Relaxed structures from a DFT study of interstitial Pt in HfZrO4 (P-1)

They can include metastable forms and reference structures, such as a clean host or a free molecule. Learned potentials proposed many of the starting structures, and made any amorphous part.

A periodic cell (Hf12O48PtZr12, charge +4), relaxed in r2SCAN with forces of up to 0.31 eV/Å left:
73
Lattice="-6.0065 5.1987 -5.2178 -6.0416 -5.2094 -5.2139 -3.3502 0.0228 10.493" pbc="T T T"
O -8.613 -1.008 -7.104
Zr -10.25 0.189 -6.656
Hf -7.405 -2.441 -6.313
Hf -7.3 2.72 -5.978
O -9.018 1.602 -5.871
O -10.878 -1.295 -5.326
O -6.29 -3.933 -5.112
O -11.392 1.275 -5.063
O -6.173 1.257 -5.016
O -8.129 -1.742 -4.463
O -8.139 3.496 -4.336
Hf -4.871 -2.785 -4.191
Hf -9.823 -2.846 -4.128
Hf -9.849 2.364 -4.074
Zr -12.003 -0.212 -3.671
Zr -6.935 -0.249 -3.713
O -8.625 0.868 -3.392
O -10.45 -1.359 -2.707
O -5.348 -1.368 -2.747
O -5.277 3.849 -2.727
O -5.769 -3.881 -2.502
O -5.769 1.323 -2.474
O -10.924 1.335 -2.397
O -2.576 -1.254 -1.954
O -12.825 -0.947 -1.827
O -7.626 -0.927 -1.816
O -7.599 4.316 -1.787
Zr -9.289 0.146 -1.548
Zr -4.263 0.175 -1.516
Zr -14.425 0.261 -1.438
Hf -6.431 -2.413 -1.077
Hf -6.377 2.825 -1.139
O -8.133 -3.481 -0.765
O -2.989 1.578 -0.768
O -8.182 1.736 -0.829
O -4.868 -1.3 -0.116
O -10.024 -1.216 -0.087
O -5.366 1.278 0.101
O -10.61 1.42 0.416
O -7.121 3.512 0.749
O -12.376 -1.688 0.777
O -7.193 -1.697 0.791
Hf -8.697 2.43 0.982
Hf -8.834 -2.797 1.098
Zr -6.001 -0.192 1.503
Zr -11.109 -0.4 1.574
Zr -0.877 -0.197 1.558
O -7.795 0.895 1.849
O -2.575 0.917 1.836
O -7.746 -4.32 1.86
O -12.767 1.1 1.875
Pt -11.359 2.512 1.973
O -9.707 3.7 2.394
O -9.571 -1.413 2.538
O -4.471 -1.341 2.486
O -4.928 1.355 2.723
O -10.062 -3.92 2.776
O -10.196 1.245 2.99
O -6.778 -0.896 3.413
Zr -3.299 0.249 3.694
Zr -8.424 0.217 3.771
Hf -5.566 -2.325 4.066
Hf -5.55 2.828 4.115
O -7.273 -3.467 4.5
O -7.23 1.692 4.493
O -9.166 -1.277 5.13
O -4.048 -1.219 5.069
O -9.107 3.956 5.174
O -4.415 1.385 5.328
O -6.444 -1.564 5.973
Hf -7.98 2.398 6.388
Zr -5.062 0.025 6.688
O -6.78 0.94 7.132

A periodic cell (Hf12O48PtZr12, charge +4, atomic moments summing to 1.9 μB), relaxed in r2SCAN with forces of up to 0.27 eV/Å left:
73
Lattice="-6.0065 5.1987 -5.2178 -6.0416 -5.2094 -5.2139 -3.3502 0.0228 10.493" pbc="T T T"
O -8.573 -0.837 -7.04
Zr -10.365 0.076 -6.696
Hf -7.455 -2.383 -6.361
O -8.954 1.722 -6.066
O -10.941 -1.31 -5.285
O -6.402 -3.984 -5.198
O -11.321 1.273 -5.118
O -6.168 1.27 -5.06
O -8.103 -1.775 -4.41
O -8.055 3.419 -4.413
Hf -5.02 -2.825 -4.328
Hf -9.837 -2.825 -4.088
Hf -9.843 2.426 -4.081
Zr -12.037 -0.224 -3.666
Zr -6.977 -0.204 -3.692
O -8.664 0.872 -3.463
O -10.446 -1.353 -2.694
O -5.282 -1.405 -2.714
O -5.302 3.831 -2.666
O -5.862 -3.879 -2.535
O -5.807 1.34 -2.474
O -10.939 1.366 -2.471
O -7.584 -0.854 -1.785
O -7.636 4.308 -1.773
O -2.477 -0.929 -1.729
O -12.737 -0.842 -1.74
Zr -14.459 0.232 -1.503
Zr -9.359 0.208 -1.492
Zr -4.311 0.261 -1.459
Hf -6.473 -2.409 -1.052
Hf -6.487 2.787 -1.044
O -8.172 -3.465 -0.78
O -8.205 1.746 -0.774
O -3.092 1.744 -0.823
O -9.989 -1.265 -0.084
O -4.857 -1.286 -0.092
O -5.393 1.274 0.149
O -10.525 1.295 0.157
O -7.177 -1.737 0.839
O -7.21 3.474 0.845
O -12.29 -1.736 0.888
Hf -8.895 -2.778 1.109
Hf -8.91 2.418 1.116
Zr -11.071 -0.252 1.523
Zr -6.024 -0.199 1.557
Zr -0.923 -0.222 1.568
O -7.746 -4.299 1.838
O -12.906 0.936 1.793
O -7.799 0.863 1.85
O -2.645 0.852 1.805
O -4.443 -1.357 2.536
O -9.575 -1.331 2.539
O -9.52 3.888 2.6
O -10.081 -3.822 2.731
Pt -12.369 2.615 2.67
O -10.102 1.414 2.779
O -4.936 1.362 2.759
O -6.719 -0.862 3.528
Zr -3.345 0.234 3.731
Zr -8.405 0.213 3.757
Hf -5.539 -2.417 4.146
Hf -5.545 2.834 4.152
Hf -10.362 2.835 4.393
O -7.327 -3.409 4.478
O -7.279 1.785 4.474
O -9.215 -1.261 5.125
O -4.061 -1.264 5.184
O -4.442 1.318 5.35
O -8.98 3.993 5.264
O -6.428 -1.713 6.131
Hf -7.927 2.392 6.426
Zr -5.017 -0.068 6.761
O -6.809 0.846 7.104

A periodic cell (Hf12O48PtZr12, charge +2), relaxed in r2SCAN with forces of up to 0.12 eV/Å left:
73
Lattice="-6.0065 5.1987 -5.2178 -6.0416 -5.2094 -5.2139 -3.3502 0.0228 10.493" pbc="T T T"
O -8.538 -0.858 -7.023
Zr -10.276 0.22 -6.71
Hf -7.44 -2.419 -6.295
Hf -7.381 2.811 -6.268
O -9.105 1.764 -6.026
O -10.928 -1.287 -5.316
O -6.307 1.274 -5.153
O -6.283 -3.946 -5.085
O -11.4 1.275 -5.078
O -8.155 -1.772 -4.396
O -8.108 3.452 -4.381
Hf -9.863 -2.825 -4.111
Hf -9.834 2.385 -4.109
Hf -4.77 2.451 -4.129
Zr -12.051 -0.232 -3.685
Zr -6.954 -0.236 -3.72
O -8.662 0.859 -3.43
O -10.464 -1.376 -2.697
O -5.311 -1.342 -2.746
O -5.335 3.855 -2.707
O -5.857 -3.834 -2.48
O -10.949 1.342 -2.473
O -5.784 1.349 -2.523
O -7.614 -0.867 -1.783
O -2.453 -0.832 -1.775
O -7.625 4.338 -1.753
O -12.728 -0.87 -1.723
Zr -9.348 0.206 -1.503
Zr -4.255 0.185 -1.5
Zr -14.419 0.23 -1.394
Hf -6.457 -2.385 -1.067
Hf -6.451 2.813 -1.072
O -8.166 -3.439 -0.781
O -8.176 1.745 -0.8
O -3.097 1.729 -0.82
O -10.039 -1.264 -0.093
O -4.882 -1.266 -0.092
O -10.508 1.282 0.112
O -5.398 1.265 0.129
O -12.399 -1.762 0.828
O -7.183 3.438 0.841
O -7.185 -1.725 0.854
Hf -8.88 -2.791 1.118
Hf -8.905 2.388 1.086
Zr -11.258 -0.219 1.492
Zr -6.025 -0.186 1.538
Zr -0.931 -0.207 1.539
O -7.78 -4.349 1.848
O -7.823 0.838 1.816
O -12.952 0.877 1.82
O -2.666 0.865 1.817
O -9.66 -1.349 2.478
O -4.496 -1.351 2.559
O -9.444 3.813 2.613
O -10.193 1.409 2.697
O -10.01 -3.836 2.837
O -4.968 1.341 2.783
O -6.873 -0.921 3.48
Zr -8.788 0.196 3.582
Zr -3.325 0.236 3.756
Hf -5.51 -2.452 4.166
Hf -5.51 2.838 4.16
O -7.332 1.748 4.402
O -7.271 -3.428 4.49
O -9.261 -1.295 5.114
O -3.972 -1.274 5.188
O -9.127 3.938 5.2
Pt -6.817 0.005 5.268
O -4.369 1.32 5.416
O -6.292 -1.736 6.133
Hf -8.118 -2.818 6.37
Zr -4.84 -0.169 6.948
O -6.759 0.938 7.051

A periodic cell (Hf12O48PtZr12), relaxed in r2SCAN with forces of up to 0.15 eV/Å left:
73
Lattice="-6.0065 5.1987 -5.2178 -6.0416 -5.2094 -5.2139 -3.3502 0.0228 10.493" pbc="T T T"
O -8.514 -0.856 -7.032
Zr -10.268 0.187 -6.727
Hf -7.392 -2.398 -6.329
Hf -7.326 2.868 -6.204
O -9.055 1.721 -5.986
O -10.913 -1.27 -5.305
O -6.33 -3.943 -5.129
O -11.392 1.272 -5.094
O -6.241 1.265 -5.097
O -8.1 -1.757 -4.394
O -8.079 3.428 -4.333
Hf -4.846 -2.818 -4.184
Hf -9.823 -2.816 -4.112
Hf -9.829 2.373 -4.113
Zr -12.042 -0.221 -3.668
Zr -6.923 -0.219 -3.696
O -8.653 0.857 -3.413
O -10.453 -1.366 -2.707
O -5.344 -1.36 -2.722
O -5.322 3.796 -2.676
O -5.863 -3.846 -2.484
O -5.823 1.332 -2.484
O -10.956 1.373 -2.489
O -7.625 -0.881 -1.77
O -7.61 4.337 -1.756
O -12.706 -0.855 -1.703
O -2.372 -0.667 -1.586
Zr -9.354 0.188 -1.509
Zr -4.216 0.228 -1.485
Zr -14.462 0.216 -1.438
Hf -6.46 -2.39 -1.068
Hf -6.442 2.805 -1.063
O -8.174 -3.475 -0.783
O -8.154 1.747 -0.794
O -3.098 1.828 -0.814
O -10.023 -1.358 -0.105
O -4.883 -1.284 -0.1
O -10.405 1.144 0.057
O -5.364 1.279 0.134
O -7.217 -1.729 0.816
O -7.19 3.473 0.835
O -12.31 -1.86 0.867
Hf -8.919 -2.83 1.109
Hf -8.918 2.422 1.088
Zr -11.174 -0.335 1.484
Zr -6.034 -0.212 1.521
Zr -0.877 -0.23 1.552
O -13.113 0.611 1.706
O -7.771 0.894 1.836
O -2.626 0.864 1.794
O -7.732 -4.304 1.857
Pt -11.66 2.384 1.883
O -9.578 -1.351 2.504
O -4.454 -1.344 2.507
O -9.357 3.92 2.607
O -4.932 1.346 2.747
O -10.045 -3.818 2.766
O -10.102 1.361 2.793
O -6.772 -0.89 3.41
Zr -8.471 0.221 3.73
Zr -3.335 0.22 3.727
Hf -5.574 -2.364 4.123
Hf -5.557 2.774 4.156
O -7.284 -3.421 4.481
O -7.285 1.714 4.464
O -9.186 -1.274 5.126
O -4.014 -1.295 5.11
O -9.079 3.947 5.233
O -4.439 1.239 5.367
O -6.557 -1.468 5.941
Hf -8.028 2.362 6.387
Zr -5.065 -0.191 6.867
O -6.832 0.895 7.124

A periodic cell (Hf12O48PtZr12, charge -2), relaxed in r2SCAN with forces of up to 0.15 eV/Å left:
73
Lattice="-6.0065 5.1987 -5.2178 -6.0416 -5.2094 -5.2139 -3.3502 0.0228 10.493" pbc="T T T"
O -8.542 -0.861 -7.034
Zr -10.29 0.204 -6.768
Hf -7.408 -2.415 -6.367
Hf -7.311 2.802 -6.312
O -9.036 1.669 -5.965
O -10.929 -1.255 -5.317
O -6.351 -3.937 -5.152
O -11.402 1.288 -5.109
O -6.213 1.274 -5.053
O -8.137 -1.737 -4.399
O -8.074 3.431 -4.386
Hf -9.833 -2.814 -4.112
Hf -9.826 2.387 -4.118
Zr -12.051 -0.204 -3.669
Zr -6.951 -0.192 -3.72
O -8.659 0.892 -3.399
O -5.369 -1.299 -2.755
O -10.463 -1.354 -2.714
O -5.355 3.793 -2.685
O -5.884 -3.811 -2.515
O -5.853 1.347 -2.468
O -10.964 1.384 -2.475
O -7.655 -0.88 -1.806
O -7.617 4.339 -1.776
O -12.723 -0.843 -1.718
O -2.424 -0.71 -1.627
Zr -14.51 0.218 -1.46
Zr -9.369 0.213 -1.505
Zr -4.231 0.25 -1.5
Hf -6.495 -2.384 -1.104
Hf -6.469 2.812 -1.053
O -8.187 -3.493 -0.814
O -8.147 1.734 -0.774
O -3.102 1.821 -0.798
O -10.019 -1.345 -0.118
O -4.891 -1.3 -0.139
O -10.367 1.143 0.083
O -5.353 1.291 0.114
O -7.262 -1.723 0.719
O -7.2 3.48 0.849
O -12.294 -1.835 0.854
Hf -8.959 -2.85 1.093
Hf -8.936 2.381 1.166
Zr -11.161 -0.293 1.53
Zr -6.019 -0.255 1.46
Zr -0.883 -0.234 1.51
O -13.218 0.511 1.652
O -7.739 -4.291 1.843
O -7.661 0.895 1.824
O -2.627 0.868 1.777
Pt -11.869 2.234 1.877
O -9.586 -1.391 2.496
O -4.394 -1.324 2.486
O -9.393 3.908 2.591
O -10.072 -3.848 2.748
O -4.93 1.351 2.737
O -9.816 1.299 2.879
O -6.784 -1.073 3.169
Zr -3.362 0.198 3.718
Zr -8.306 0.143 3.799
Hf -5.619 -2.347 4.244
Hf -5.547 2.797 4.158
O -7.323 -3.419 4.474
O -7.25 1.733 4.472
O -9.283 -1.277 5.098
O -3.994 -1.311 5.126
O -9.09 3.942 5.188
O -4.449 1.23 5.343
O -6.763 -1.012 5.557
Hf -8.194 -2.694 6.266
Hf -8.028 2.392 6.386
Zr -5.203 -0.306 6.807
O -6.838 0.98 7.179

A periodic cell (Hf12O48PtZr12, charge -1, atomic moments summing to 0.9 μB), relaxed in r2SCAN with forces of up to 0.16 eV/Å left:
73
Lattice="-6.0065 5.1987 -5.2178 -6.0416 -5.2094 -5.2139 -3.3502 0.0228 10.493" pbc="T T T"
O -8.516 -0.844 -7.02
Zr -10.277 0.201 -6.746
Hf -7.394 -2.403 -6.343
Hf -7.321 2.819 -6.271
O -9.035 1.679 -5.944
O -10.91 -1.259 -5.306
O -6.351 -3.947 -5.14
O -11.394 1.278 -5.098
O -6.223 1.266 -5.074
O -8.1 -1.757 -4.382
O -8.069 3.42 -4.353
Hf -4.877 -2.765 -4.203
Hf -9.818 -2.815 -4.103
Hf -9.822 2.375 -4.107
Zr -12.039 -0.216 -3.662
Zr -6.937 -0.197 -3.694
O -8.657 0.867 -3.391
O -10.448 -1.361 -2.701
O -5.365 -1.325 -2.73
O -5.334 3.794 -2.675
O -5.876 -3.825 -2.492
O -5.833 1.342 -2.472
O -10.962 1.371 -2.477
O -7.632 -0.868 -1.76
O -7.604 4.343 -1.753
O -12.709 -0.852 -1.7
O -2.394 -0.694 -1.6
Zr -9.357 0.203 -1.489
Zr -4.218 0.238 -1.487
Zr -14.476 0.216 -1.436
Hf -6.473 -2.386 -1.071
Hf -6.449 2.808 -1.05
O -8.184 -3.471 -0.793
O -8.152 1.752 -0.785
O -3.096 1.832 -0.808
O -10.011 -1.338 -0.095
O -4.876 -1.292 -0.108
O -10.393 1.173 0.084
O -5.348 1.285 0.129
O -7.215 -1.745 0.803
O -12.291 -1.848 0.873
O -7.181 3.469 0.853
Hf -8.93 -2.836 1.116
Hf -8.917 2.4 1.137
Zr -11.161 -0.293 1.527
Zr -6.012 -0.229 1.504
Zr -0.88 -0.242 1.531
O -13.191 0.539 1.655
O -7.738 -4.313 1.849
O -7.695 0.885 1.808
O -2.627 0.855 1.789
Pt -11.869 2.28 1.893
O -9.568 -1.368 2.515
O -4.411 -1.347 2.519
O -9.381 3.919 2.594
O -10.052 -3.828 2.767
O -9.875 1.348 2.828
O -4.918 1.35 2.752
O -6.746 -0.933 3.332
Zr -3.34 0.209 3.733
Zr -8.406 0.203 3.753
Hf -5.58 -2.36 4.164
Hf -5.54 2.787 4.173
O -7.312 -3.402 4.466
O -7.25 1.713 4.481
O -9.22 -1.266 5.119
O -4.005 -1.311 5.14
O -9.083 3.936 5.207
O -4.435 1.233 5.368
O -6.602 -1.315 5.813
Hf -8.018 2.379 6.389
Zr -5.105 -0.247 6.86
O -6.831 0.928 7.152

A periodic cell (Hf12O48PtZr12, charge +1, atomic moments summing to 0.9 μB), relaxed in r2SCAN with forces of up to 0.11 eV/Å left:
73
Lattice="-6.0065 5.1987 -5.2178 -6.0416 -5.2094 -5.2139 -3.3502 0.0228 10.493" pbc="T T T"
O -8.554 -0.882 -7.027
Zr -10.276 0.215 -6.712
Hf -7.435 -2.415 -6.293
Hf -7.369 2.814 -6.28
O -9.094 1.754 -6.025
O -10.929 -1.287 -5.315
O -6.305 1.277 -5.152
O -6.279 -3.944 -5.078
O -11.399 1.279 -5.08
O -8.156 -1.756 -4.393
O -8.103 3.452 -4.387
Hf -9.859 -2.83 -4.092
Hf -9.831 2.39 -4.11
Zr -12.052 -0.227 -3.683
Zr -6.945 -0.229 -3.725
O -8.665 0.864 -3.434
O -10.472 -1.369 -2.696
O -5.315 -1.341 -2.74
O -5.333 3.838 -2.709
O -5.851 -3.84 -2.482
O -5.817 1.343 -2.517
O -10.955 1.36 -2.473
O -7.63 -0.872 -1.8
O -2.474 -0.841 -1.764
O -7.621 4.338 -1.754
O -12.74 -0.873 -1.738
Zr -9.361 0.213 -1.507
Zr -4.255 0.224 -1.492
Zr -14.434 0.231 -1.4
Hf -6.46 -2.375 -1.086
Hf -6.457 2.813 -1.074
O -8.161 -3.451 -0.784
O -8.184 1.75 -0.799
O -3.065 1.711 -0.741
O -10.042 -1.267 -0.104
O -4.885 -1.275 -0.088
O -10.505 1.276 0.111
O -5.393 1.28 0.126
O -12.402 -1.739 0.805
O -7.216 -1.695 0.772
O -7.197 3.455 0.834
Hf -8.882 -2.783 1.114
Hf -8.927 2.401 1.088
Zr -11.247 -0.219 1.493
Zr -6.023 -0.217 1.534
Zr -0.917 -0.214 1.539
O -12.954 0.858 1.831
O -7.797 0.87 1.804
O -2.648 0.873 1.831
O -7.765 -4.321 1.85
O -9.663 -1.343 2.47
O -4.467 -1.341 2.553
O -9.465 3.828 2.605
O -10.173 1.407 2.7
O -10.006 -3.827 2.84
O -4.962 1.339 2.779
O -6.915 -1.046 3.312
Zr -8.725 0.194 3.566
Zr -3.332 0.234 3.759
Hf -5.539 -2.417 4.17
Hf -5.53 2.827 4.158
O -7.328 1.744 4.409
O -7.273 -3.445 4.509
O -9.257 -1.297 5.11
O -3.97 -1.268 5.178
O -9.126 3.939 5.192
Pt -6.845 -0.077 5.308
O -4.372 1.337 5.415
O -6.237 -1.831 6.187
Hf -8.096 -2.813 6.38
Hf -8.093 2.433 6.362
Zr -4.901 -0.141 6.949
O -6.732 1.072 7.213

A periodic cell (Hf12O48PtZr12, charge +3, atomic moments summing to 0.9 μB), relaxed in r2SCAN with forces of up to 0.22 eV/Å left:
73
Lattice="-6.0065 5.1987 -5.2178 -6.0416 -5.2094 -5.2139 -3.3502 0.0228 10.493" pbc="T T T"
O -8.538 -0.857 -7.027
Zr -10.277 0.222 -6.707
Hf -7.445 -2.421 -6.295
Hf -7.393 2.819 -6.273
O -9.105 1.762 -6.026
O -10.929 -1.288 -5.319
O -6.301 1.283 -5.158
O -6.282 -3.944 -5.09
O -11.398 1.277 -5.076
O -8.153 -1.771 -4.402
O -8.118 3.468 -4.4
Hf -9.862 -2.821 -4.116
Hf -4.792 -2.849 -4.114
Hf -9.831 2.384 -4.112
Hf -4.801 2.487 -4.12
Zr -12.05 -0.234 -3.688
Zr -6.958 -0.237 -3.716
O -8.649 0.872 -3.422
O -10.456 -1.375 -2.699
O -5.309 -1.341 -2.746
O -5.346 3.865 -2.704
O -5.865 -3.835 -2.479
O -10.94 1.333 -2.477
O -5.764 1.351 -2.525
O -7.609 -0.871 -1.784
O -2.468 -0.838 -1.817
O -7.637 4.325 -1.759
O -12.721 -0.87 -1.714
Zr -9.335 0.197 -1.502
Zr -4.263 0.175 -1.49
Zr -14.405 0.236 -1.391
Hf -11.529 -2.362 -1.063
Hf -6.459 -2.39 -1.062
Hf -6.455 2.814 -1.069
O -8.168 -3.439 -0.775
O -8.167 1.729 -0.781
O -3.097 1.72 -0.833
O -10.039 -1.266 -0.087
O -4.884 -1.262 -0.09
O -10.507 1.28 0.113
O -5.395 1.261 0.127
O -12.408 -1.784 0.828
O -7.181 3.436 0.843
O -7.182 -1.72 0.87
Hf -8.875 -2.789 1.118
Hf -8.893 2.379 1.092
Zr -11.272 -0.225 1.489
Zr -6.016 -0.175 1.527
Zr -0.944 -0.199 1.539
O -12.957 0.88 1.811
O -2.671 0.87 1.82
O -7.782 -4.352 1.85
O -7.81 0.839 1.855
O -9.665 -1.35 2.48
O -4.515 -1.353 2.562
O -9.427 3.808 2.623
O -10.208 1.413 2.689
O -10.005 -3.837 2.836
O -4.97 1.34 2.783
O -6.876 -0.898 3.539
Zr -8.839 0.196 3.581
Zr -3.321 0.236 3.752
Hf -5.478 -2.487 4.156
O -7.303 1.71 4.404
O -7.263 -3.404 4.488
O -9.254 -1.289 5.116
O -3.978 -1.284 5.194
O -9.128 3.941 5.199
Pt -6.815 0.01 5.267
O -4.375 1.312 5.414
O -6.325 -1.69 6.127
Zr -4.789 -0.173 6.949
O -6.752 0.92 6.993

A periodic cell (Hf12O48PtZr12, charge +4), relaxed in r2SCAN with forces of up to 0.15 eV/Å left:
73
Lattice="-6.0065 5.1987 -5.2178 -6.0416 -5.2094 -5.2139 -3.3502 0.0228 10.493" pbc="T T T"
O -8.479 -0.836 -6.918
Zr -10.131 0.183 -6.67
Hf -7.317 2.839 -6.317
O -9.043 1.787 -5.989
O -10.976 -1.262 -5.292
O -6.276 -3.925 -5.147
O -11.308 1.305 -5.091
O -6.223 1.32 -5.124
O -8.142 -1.725 -4.39
O -8.029 3.483 -4.374
Hf -9.706 2.393 -4.053
Zr -12.15 -0.141 -3.711
Zr -6.806 -0.077 -3.709
O -8.58 0.861 -3.369
O -5.255 -1.295 -2.659
O -5.324 3.936 -2.69
O -6.288 -3.561 -2.58
Pt -8.14 -2.577 -2.581
O -9.998 -1.591 -2.587
O -10.919 1.316 -2.478
O -5.81 1.419 -2.534
O -12.576 -0.835 -1.816
O -2.453 -0.823 -1.783
O -7.662 4.392 -1.799
O -7.558 -0.866 -1.698
Zr -4.197 0.232 -1.567
Zr -14.467 0.217 -1.47
Zr -9.402 0.282 -1.429
Hf -6.536 2.861 -1.117
O -8.138 -3.431 -0.775
Hf -6.195 -2.312 -0.812
O -8.214 1.772 -0.795
O -3.068 1.808 -0.846
O -10.003 -1.231 -0.019
O -4.758 -1.196 0.021
O -5.48 1.248 0.029
O -10.528 1.308 0.168
O -7.197 3.463 0.821
O -7.169 -1.755 0.894
O -12.322 -1.69 0.88
Hf -4.043 2.365 0.861
Hf -8.925 2.413 1.149
Hf -8.976 -2.727 1.158
Zr -0.834 -0.228 1.479
Zr -11.164 -0.153 1.578
Zr -6.042 -0.182 1.617
O -2.68 0.921 1.747
O -7.796 -4.32 1.753
O -7.784 0.875 1.831
O -13.062 0.899 1.928
O -4.426 -1.366 2.584
O -9.598 -1.316 2.565
O -9.507 3.879 2.553
O -4.981 1.346 2.707
O -10.029 -3.818 2.763
O -10.086 1.394 2.772
O -6.746 -0.841 3.506
Zr -3.43 0.131 3.759
Zr -8.467 0.269 3.755
Hf -10.651 -2.408 4.171
Hf -5.594 -2.387 4.187
Hf -5.536 2.789 4.219
O -7.307 -3.443 4.448
O -7.272 1.806 4.458
O -4.013 -1.266 5.173
O -9.159 -1.236 5.19
O -9.065 3.968 5.157
O -4.429 1.313 5.352
O -6.314 -1.731 6.085
Hf -8.05 -2.715 6.323
Hf -7.994 2.462 6.355
Zr -5.119 -0.193 6.787
O -6.84 0.917 7.037

A periodic cell (Hf12O48PtZr12, charge +4, atomic moments summing to 1.9 μB), relaxed in r2SCAN with forces of up to 0.32 eV/Å left:
73
Lattice="-6.0065 5.1987 -5.2178 -6.0416 -5.2094 -5.2139 -3.3502 0.0228 10.493" pbc="T T T"
O -8.492 -0.854 -6.94
Zr -10.181 0.217 -6.712
Hf -7.316 -2.413 -6.325
Hf -7.323 2.837 -6.319
O -9.057 1.794 -6
O -10.99 -1.255 -5.344
O -6.296 -3.899 -5.097
O -6.219 1.323 -5.122
O -11.295 1.298 -5.039
O -8.023 3.477 -4.366
O -8.203 -1.709 -4.339
Hf -9.705 2.395 -4.047
Zr -12.104 -0.175 -3.67
Zr -6.793 -0.062 -3.708
Zr -6.805 4.963 -3.732
O -8.586 0.85 -3.368
O -10.406 -1.378 -2.69
O -5.289 -1.307 -2.652
O -5.31 3.885 -2.716
Pt -8.139 -2.579 -2.581
O -5.873 -3.778 -2.475
O -10.933 1.367 -2.453
O -5.817 1.395 -2.525
O -12.708 -0.822 -1.761
O -2.462 -0.822 -1.776
O -7.657 4.402 -1.8
O -7.602 -0.9 -1.705
Zr -14.484 0.236 -1.469
Zr -4.188 0.247 -1.543
Zr -9.438 0.288 -1.437
Hf -6.538 2.856 -1.121
Hf -6.13 -2.359 -0.859
O -8.074 -3.449 -0.825
O -8.22 1.776 -0.803
O -3.063 1.807 -0.781
O -9.982 -1.257 -0.068
O -4.75 -1.199 0.013
O -5.486 1.253 0.036
O -10.519 1.303 0.171
O -7.173 -1.754 0.83
O -7.185 3.458 0.831
O -12.302 -1.712 0.865
Hf -4.106 2.413 0.908
Hf -8.92 2.414 1.15
Hf -8.962 -2.744 1.16
Zr -11.15 -0.171 1.579
Zr -6.048 -0.193 1.593
O -7.786 -4.302 1.775
O -7.774 0.875 1.825
O -2.634 0.953 1.754
O -12.927 0.887 1.871
O -9.53 3.885 2.545
O -9.569 -1.329 2.56
O -4.42 -1.342 2.575
O -4.947 1.36 2.702
O -10.059 -3.805 2.768
O -10.063 1.389 2.78
O -6.753 -0.86 3.471
Zr -3.443 0.115 3.758
Zr -8.47 0.261 3.753
Hf -5.607 -2.386 4.196
Hf -5.559 2.83 4.186
O -7.327 -3.422 4.464
O -7.259 1.776 4.454
O -4.018 -1.27 5.171
O -9.186 -1.237 5.208
O -9.074 3.972 5.153
O -4.4 1.313 5.334
O -6.328 -1.7 6.088
Hf -7.98 2.461 6.345
Hf -8.028 -2.754 6.356
Zr -5.116 -0.185 6.789
O -6.833 0.936 7.072

A periodic cell (Hf12O48PtZr12, charge +3, atomic moments summing to 0.9 μB), relaxed in r2SCAN with forces of up to 0.27 eV/Å left:
73
Lattice="-6.0065 5.1987 -5.2178 -6.0416 -5.2094 -5.2139 -3.3502 0.0228 10.493" pbc="T T T"
O -8.567 -0.837 -7.029
Zr -10.365 0.094 -6.708
Hf -7.452 -2.389 -6.361
O -8.93 1.707 -6.084
O -10.941 -1.305 -5.293
O -6.4 -3.975 -5.181
O -11.315 1.275 -5.126
O -6.16 1.271 -5.043
O -8.118 -1.772 -4.418
O -8.048 3.414 -4.433
Hf -5.03 -2.792 -4.28
Hf -9.841 -2.829 -4.095
Hf -9.831 2.427 -4.094
Zr -12.039 -0.218 -3.669
Zr -6.992 -0.202 -3.695
O -8.69 0.891 -3.437
O -5.45 -1.334 -2.762
O -10.46 -1.352 -2.698
O -5.3 3.847 -2.676
O -5.873 -3.865 -2.533
O -10.973 1.375 -2.464
O -5.816 1.368 -2.469
O -7.669 -0.852 -1.768
O -7.628 4.316 -1.773
O -2.481 -0.922 -1.736
O -12.736 -0.837 -1.732
Zr -14.453 0.245 -1.483
Zr -9.381 0.224 -1.482
Zr -4.315 0.25 -1.489
Hf -6.495 -2.378 -1.085
Hf -6.491 2.794 -1.041
O -8.178 -3.465 -0.788
O -3.097 1.74 -0.834
O -8.209 1.753 -0.762
O -10 -1.261 -0.075
O -4.862 -1.292 -0.127
O -5.382 1.269 0.14
O -10.52 1.301 0.191
O -7.173 -1.744 0.827
O -12.285 -1.733 0.899
O -7.205 3.474 0.854
Hf -8.892 -2.785 1.106
Hf -8.888 2.387 1.15
Zr -6.001 -0.215 1.547
Zr -0.929 -0.235 1.548
Zr -11.067 -0.242 1.553
O -7.754 -4.307 1.838
O -2.646 0.848 1.798
O -12.902 0.928 1.8
O -7.713 0.86 1.833
O -9.567 -1.358 2.534
O -4.409 -1.366 2.529
O -9.51 3.875 2.599
O -10.083 -3.838 2.741
Pt -12.37 2.614 2.67
O -9.932 1.344 2.827
O -4.922 1.361 2.763
O -6.691 -0.88 3.504
Zr -3.344 0.228 3.734
Zr -8.39 0.211 3.76
Hf -5.551 -2.418 4.16
Hf -5.542 2.838 4.16
Hf -10.352 2.801 4.345
O -7.335 -3.403 4.497
O -7.265 1.783 4.481
O -9.223 -1.262 5.108
O -4.067 -1.266 5.192
O -8.982 3.984 5.247
O -4.442 1.314 5.358
O -6.453 -1.699 6.149
Hf -7.931 2.398 6.426
Zr -5.017 -0.085 6.773
O -6.816 0.845 7.093
